PBEsol run on trigonal WMoCrC3 (P3m1, No. 156) finished: volume per atom = 10 Å³ per atom